Calculated properties

DFT (r2SCAN) predicts that CaLaCu2 intermetallic [P21/m, monoclinic] has a permittivity at 633 nm (ε1) of -8.1 and a permittivity at 633 nm (ε2) of 13.
DFT (r2SCAN) predicts that Dy3Co11B4 (dysprosium cobalt boride) [P6/mmm, hexagonal] has a mean Bader basin volume (Dy) of 14.6 Å³, a mean Bader basin volume (Co) of 12.2 Å³ and a mean Bader basin volume (B) of 8.3 Å³.
DFT (r2SCAN) gives MgZnGeO4 [P4122, tetragonal] an electron density of states mass of 0.31 m_e, an effective density of conduction states at 300 K of 4.4e+18 per cm³, a distance to the next conduction band of 2.18 eV, a hole mass of 1.8 m_e, a hole density of states mass of 3.9 m_e and an effective density of valence states at 300 K of 1.9e+20 per cm³.
DFT (r2SCAN) predicts that YMnCoP2 (yttrium manganese cobalt phosphide) [I-4m2, tetragonal] has a volume of 13.9 Å³ per atom.
DFT (r2SCAN) gives Y6AgGa5 intermetallic [Cmmm, orthorhombic] an elastic constant (C11) of 131 GPa, an elastic constant (C12) of 26.5 GPa, an elastic constant (C13) of 56.9 GPa, an elastic constant (C22) of 130 GPa, an elastic constant (C23) of 55.2 GPa and an elastic constant (C33) of 102 GPa.
r²SCAN+U predicts that Mn12O5F19 [P1, triclinic] has a magnetisation of 1.47 T and a spin polarisation at Fermi level of 100 %.
r²SCAN+rVV10 shifted to the HSE06 gap predicts that C8H16CaO9P2 [C2/c, monoclinic] has an onset of direct absorption at 1 per μm of 5.16 eV, a calculated onset above band gap of 0.00 eV, an onset of direct absorption at 10 per μm of 5.39 eV, a direct absorption at 589 nm of 0.00 per μm and an efficiency of an ideal solar cell 0.5 μm thick by direct absorption of 0.0 %.
DFT (r2SCAN) gives MgZn2Ga7 intermetallic [Cmmm, orthorhombic] a resistivity times mean free path along worst axis of 18.2 ×10⁻¹⁶ Ω m².
DFT (r2SCAN) gives RbHg2F8 (rubidium mercury fluoride) [P-1, triclinic] a states at Fermi level with spin-orbit coupling of 0.38 per eV per atom.
DFT (r2SCAN) predicts that PrZn2 intermetallic [Imma, orthorhombic] has a width of hyperbolic range of 0.00 eV and a mean interband ε2 from 800 to 2500 nm of 38.
DFT (r2SCAN) gives Mo2Rh3Pt3 intermetallic [P-6m2, hexagonal] a mean Bader basin volume (Mo) of 12.4 Å³, a mean Bader basin volume (Rh) of 14.5 Å³ and a mean Bader basin volume (Pt) of 16.2 Å³.
r²SCAN+U gives Ba3ScMo2O9 (barium scandium molybdenum oxide) [Cm, monoclinic] a gap slope with pressure of -11.5 meV/GPa, a calculated gap slope with log volume of 1.81 eV, a calculated least direct gap slope with log volume of 1.70 eV, a log moment slope with log volume of 0.47 and a hydrostatic bulk modulus of 157 GPa.